DFT results

An In atom (neighbours O at 2.10, 2.14, 2.16, 2.18 and 2.18 Å; nearest metal Ga at 3.36 Å; 3.1 Å from the defect) at interstitial H (charge 0; as H on metal; nearest metals In at 2.3 Å, Ga at 3.1 Å, In at 3.1 Å, Zn at 3.2 Å and In at 3.2 Å) in InGaZnO<sub>4</sub> in a low-density amorphous state at 5.24 g/cm³ was studied in LAK on r²SCAN geometries (remark: a learned potential made the glass; this form is never the stable one in HSE06), where its N<sub>s</sub>↑ − N<sub>s</sub>↓ in the atom's PAW sphere equals -0.002 electrons, its p component of the local spin magnetization in the PAW sphere equals -0.002 electrons and its spin-up minus spin-down d occupation in the atom's PAW sphere equals 0.000 electrons.